| compound | case | functional | remark | standard Gibbs energy change (ΔG°, 25 °C) [kJ/mol] |
|---|---|---|---|---|
| aqueous conversion of [In(OH)(H2O)5]²⁺ (octahedral, singlet) to [In(OH)(H2O)6]²⁺ (pentagonal bipyramidal, singlet) | balanced by liquid water | PBE0-D3(BJ)/SMD//B3LYP-D4 with no outer waters | not checked against measurements | 20.2 |
| aqueous conversion of [Co(HO2)(H2O)5]²⁺ (octahedral, quintet, ligand bound by 1 O, protonated at O) to [Co(HO2)(H2O)5]²⁺ (octahedral, singlet, ligand bound by 1 O, protonated at O) | ligand, in any protonation state: peroxide | LC-ωPBE-D3(BJ)/SMD//B3LYP-D4 with no outer waters | not checked against measurements; a ligand is largely a radical, so the oxidation state is only formal | 83.2 |
| aqueous conversion of [Mn(H3SiO4)(H2O)5]⁺ (octahedral, sextet, ligand bound by 1 O, protonated at O ×3) to [Mn(H3SiO4)(H2O)6]⁺ (pentagonal bipyramidal, sextet, ligand bound by 1 O, protonated at O ×3) | balanced by liquid water; ligand, in any protonation state: silicate | PBE0-D3(BJ)/SMD//B3LYP-D4 with no outer waters | not checked against measurements | 29.5 |
| the aqueous conversion of [Ca(C6H5O7)(H2O)5]⁻ (dodecahedral, singlet, ligand bound by 1 alcohol OH and 2 carboxyl O, protonated at coordinated alcohol O) to [Ca(C6H5O7)(H2O)3]⁻ (octahedral, singlet, ligand bound by 1 alcohol OH and 2 carboxyl O, protonated at coordinated alcohol O) | balanced by liquid water; ligand, in any protonation state: citrate | LC-ωPBE-D3(BJ)/SMD//B3LYP-D4 with no outer waters | not checked against measurements | -9.2 |
| aqueous conversion of [Cu(CH5N)(H2O)3]⁺ (roughly seesaw, singlet, ligand bound by 1 amine N) to [Cu(CH5N)(H2O)2]⁺ (T-shaped, singlet, ligand bound by 1 amine N) | balanced by liquid water; ligand, in any protonation state: methylamine | r2SCAN-D4/SMD//B3LYP-D4 with no outer waters | not checked against measurements | -6.9 |
| the aqueous conversion of [Zn(C2H7NO)2(H2O)2]²⁺ (octahedral, singlet, ligand bound by 2 alcohol OH and 2 amine N, protonated at coordinated alcohol O ×2) to [Zn(C2H7NO)2(H2O)]²⁺ (trigonal bipyramidal, singlet, ligand bound by 2 alcohol OH and 2 amine N, protonated at coordinated alcohol O ×2) | balanced by liquid water; ligand, in any protonation state: ethanolamine | ωB97M-V/SMD//B3LYP-D4 with no outer waters | not checked against measurements | 2.7 |
| aqueous conversion of [Pb(C6H4O2)(H2O)2] (distorted seesaw, singlet, ligand bound by 2 phenolic O) to [Pb(C6H4O2)] (bent, singlet, ligand bound by 2 phenolic O) | balanced by liquid water; ligand, in any protonation state: catecholate | r2SCAN-D4/SMD//B3LYP-D4 with no outer waters | not checked against measurements | 4.7 |
| aqueous conversion of [Ru(OH)3(H2O)3]⁺ (octahedral, triplet) to [Ru(OH)3(H2O)3]⁺ (octahedral, singlet) | - | PBE0-D3(BJ)/SMD//B3LYP-D4 with no outer waters | not checked against measurements | 15.7 |
| the aqueous conversion of [GaF3(OH)(H2O)2]⁻ (octahedral, singlet) to [GaF3(OH)(H2O)]⁻ (trigonal bipyramidal, singlet) | balanced by liquid water | PBE0-D3(BJ)/SMD//B3LYP-D4 with no outer waters | not checked against measurements | -28.8 |
| the aqueous conversion of [Cu(C3H4N2)(OH)(H2O)3]⁺ (square pyramidal, doublet, ligand bound by 1 ring N, protonated at ring N) to [Cu(C3H4N2)(OH)(H2O)2]⁺ (square planar, doublet, ligand bound by 1 ring N, protonated at ring N) | balanced by liquid water; ligand, in any protonation state: pyrazole | r2SCAN-D4/SMD//B3LYP-D4 with no outer waters | not checked against measurements | 6.3 |
| the aqueous conversion of [MoO2(C2H5O2)(OH)(H2O)] (distorted octahedral, singlet, ligand bound by 1 alcohol O and 1 alcohol OH, protonated at coordinated alcohol O) to [MoO2(C2H5O2)(OH)] (trigonal bipyramidal, singlet, ligand bound by 1 alcohol O and 1 alcohol OH, protonated at coordinated alcohol O) | balanced by liquid water; ligand, in any protonation state: ethylene glycol | LC-ωPBE-D3(BJ)/SMD//B3LYP-D4 with no outer waters | not checked against measurements | -2.2 |
| aqueous conversion of [Ta(C2H4O2)(OH)3(H2O)] (distorted octahedral, singlet, ligand bound by 2 alcohol O) to [Ta(C2H5O2)(OH)4] (octahedral, singlet, ligand bound by 1 alcohol O and 1 alcohol OH, protonated at coordinated alcohol O) | balanced by liquid water; ligand, in any protonation state: ethylene glycol | r2SCAN-D4/SMD//B3LYP-D4 with no outer waters | not checked against measurements | 9.6 |
| aqueous conversion of [ReO3(HO2)(H2O2)(H2O)] (octahedral, singlet, ligand bound by 1 O and 1 OH, protonated at O ×2 and coordinated O) to [ReO2(HO2)(O2)(H2O)] (octahedral, singlet, ligand bound by 3 O, protonated at O) | balanced by liquid water; ligand, in any protonation state: peroxide | ωB97M-V/SMD//B3LYP-D4 with 12 explicit outer waters and a learned potential's vibrations | not checked against measurements; unsure by about 10 kJ/mol | 30.0 |
| aqueous conversion of [Sn(NH3)3(H2O)2]²⁺ (roughly square pyramidal, singlet) to [Sn(NH3)3]²⁺ (trigonal pyramidal, singlet) | balanced by liquid water | r2SCAN-D4/SMD//B3LYP-D4 with no outer waters | not checked against measurements | -3.6 |
| the aqueous conversion of C6H8NO6⁻ (singlet, protonated at amine N and carboxyl O) to C6H8NO6⁻ (singlet, closed by a hydrogen bond from an acidic OH to another of its oxygens, protonated at amine N and carboxyl O) | ligand, in any protonation state: nitrilotriacetate | r2SCAN-D4/SMD//B3LYP-D4 with no outer waters | not checked against measurements | 1.0 |
| aqueous conversion of [Co(C10H12N2O8)(H2O)]²⁻ (capped trigonal prismatic, quartet, ligand bound by 2 amine N and 4 carboxyl O) to [Co(C10H12N2O8)(H2O)]²⁻ (octahedral, quartet, ligand bound by 2 amine N and 3 carboxyl O) | ligand, in any protonation state: ethylenediaminetetraacetate | r2SCAN-D4/SMD//B3LYP-D4 with no outer waters | not checked against measurements | -1.4 |
| aqueous conversion of [Pb(NH2OH)(H2O)5]²⁺ (distorted pentagonal pyramidal, singlet, ligand bound by 1 O on N, protonated at amine N) to [Pb(NH2OH)(H2O)5]²⁺ (pentagonal pyramidal, singlet, ligand bound by 1 amine N, protonated at O on N) | ligand, in any protonation state: hydroxylamine | r2SCAN-D4/SMD//B3LYP-D4 with no outer waters | not checked against measurements | 8.2 |
| aqueous conversion of [Si(C2HO4)(OH)3(H2O)] (trigonal bipyramidal, singlet, ligand bound by 1 carboxyl O, protonated at carboxyl O) to [Si(C2O4)(OH)2(H2O)2] (octahedral, singlet, ligand bound by 2 carboxyl O) | balanced by liquid water; ligand, in any protonation state: oxalate | LC-ωPBE-D3(BJ)/SMD//B3LYP-D4 with no outer waters | not checked against measurements | 10.9 |
| aqueous conversion of [Co(SO3)(H2O)5] (octahedral, quartet, ligand bound by 1 O) to [Co(SO3)(H2O)4] (octahedral, quartet, ligand bound by 2 O) | balanced by liquid water; ligand, in any protonation state: sulfite | PBE0-D3(BJ)/SMD//B3LYP-D4 with no outer waters | not checked against measurements | 3.9 |
| the aqueous conversion of [Ni(C2H4NO2)(H2O)4]⁺ (octahedral, triplet, ligand bound by 1 O on N and 1 carbonyl O, protonated at amide N) to [Ni(C2H4NO2)(H2O)3]⁺ (square pyramidal, triplet, ligand bound by 1 O on N and 1 carbonyl O, protonated at amide N) | balanced by liquid water; ligand, in any protonation state: acetohydroxamate | r2SCAN-D4/SMD//B3LYP-D4 with no outer waters | not checked against measurements; a structure keeps a stray imaginary mode | 22.6 |
| aqueous conversion of [Sr(HPO4)(H2O)7] (square antiprismatic, singlet, ligand bound by 1 phosphoryl O, protonated at phosphoryl O) to [Sr(HPO4)(H2O)6] (dodecahedral, singlet, ligand bound by 2 phosphoryl O, protonated at phosphoryl O) | balanced by liquid water; ligand, in any protonation state: phosphate | r2SCAN-D4/SMD//B3LYP-D4 with no outer waters | not checked against measurements | 7.6 |
| aqueous conversion of [Cu(HO2)(H2O)4]⁺ (square pyramidal, doublet, ligand bound by 1 O, protonated at O) to [Cu(HO2)(H2O)3]⁺ (square planar, doublet, ligand bound by 1 O, protonated at O) | balanced by liquid water; ligand, in any protonation state: peroxide | LC-ωPBE-D3(BJ)/SMD//B3LYP-D4 with no outer waters | not checked against measurements | 2.9 |
| aqueous conversion of [VO2(C2H3O2)(OH)]⁻ (tetrahedral, singlet, ligand bound by 1 carboxyl O) to [VO2(C2H3O2)(OH)]⁻ (trigonal bipyramidal, singlet, ligand bound by 2 carboxyl O) | ligand, in any protonation state: acetate | LC-ωPBE-D3(BJ)/SMD//B3LYP-D4 with no outer waters | not checked against measurements | 8.0 |
| aqueous conversion of [Mn(NH3)2(OH)(H2O)2]⁺ (trigonal bipyramidal, sextet) to [Mn(NH3)2(OH)(H2O)]⁺ (tetrahedral, sextet) | balanced by liquid water | ωB97M-V/SMD//B3LYP-D4 with no outer waters | not checked against measurements | -2.7 |
| aqueous conversion of [RuO2F2(H2O)2] (octahedral, triplet) to [RuO2F2(H2O)] (trigonal bipyramidal, triplet) | balanced by liquid water | ωB97M-V/SMD//B3LYP-D4 with 12 explicit outer waters and a learned potential's vibrations | not checked against measurements; unsure by about 10 kJ/mol | 24.0 |
| aqueous conversion of [Fe(C2H5O7P2)(OH)(H2O)3]⁻ (octahedral, sextet, ligand bound by 2 phosphoryl O, protonated at alcohol O and phosphoryl O) to [Fe(C2H5O7P2)(OH)(H2O)2]⁻ (trigonal bipyramidal, sextet, ligand bound by 2 phosphoryl O, protonated at alcohol O and phosphoryl O) | balanced by liquid water; ligand, in any protonation state: 1-hydroxyethane-1,1-diphosphonate | LC-ωPBE-D3(BJ)/SMD//B3LYP-D4 with no outer waters | not checked against measurements | 2.6 |
| the aqueous conversion of [TiO(C2H4NO2)(OH)3(H2O)]²⁻ (distorted octahedral, singlet, ligand bound by 1 amine N) to [TiO(C2H4NO2)(OH)3]²⁻ (octahedral, singlet, ligand bound by 1 amine N and 1 carboxyl O) | balanced by liquid water; ligand, in any protonation state: glycinate | LC-ωPBE-D3(BJ)/SMD//B3LYP-D4 with no outer waters | not checked against measurements | -22.0 |
| aqueous conversion of [BiCl(H2O)7]²⁺ (dodecahedral, singlet) to [BiCl(H2O)5]²⁺ (pentagonal pyramidal, singlet) | balanced by liquid water | LC-ωPBE-D3(BJ)/SMD//B3LYP-D4 with no outer waters | not checked against measurements | 3.5 |
| aqueous conversion of [NbO(C2H6O7P2)(OH)(H2O)2] (distorted octahedral, singlet, ligand bound by 2 phosphoryl O, protonated at alcohol O and phosphoryl O ×2) to [Nb(C2H6O7P2)(OH)3(H2O)] (octahedral, singlet, ligand bound by 2 phosphoryl O, protonated at alcohol O and phosphoryl O ×2) | balanced by liquid water; ligand, in any protonation state: 1-hydroxyethane-1,1-diphosphonate | LC-ωPBE-D3(BJ)/SMD//B3LYP-D4 with no outer waters | not checked against measurements | 12.3 |
| aqueous conversion of [Cu(OH)(H2O)5]⁺ (octahedral, doublet) to [Cu(OH)(H2O)3]⁺ (square planar, doublet) | balanced by liquid water | PBE0-D3(BJ)/SMD//B3LYP-D4 with no outer waters | not checked against measurements | 8.0 |
| the aqueous conversion of [Ni(NH3)3(OH)(H2O)2]⁺ (octahedral, triplet) to [Ni(NH3)3(OH)]⁺ (square planar, singlet) | balanced by liquid water | ωB97M-V/SMD//B3LYP-D4 with no outer waters | not checked against measurements | 24.3 |
| aqueous conversion of [Cu(C2H3N)(H2O)3]⁺ (distorted tetrahedral, singlet, ligand bound by 1 N) to [Cu(C2H3N)(H2O)2]⁺ (trigonal planar, singlet, ligand bound by 1 N) | balanced by liquid water; ligand, in any protonation state: acetonitrile | ωB97M-V/SMD//B3LYP-D4 with no outer waters | not checked against measurements | -5.8 |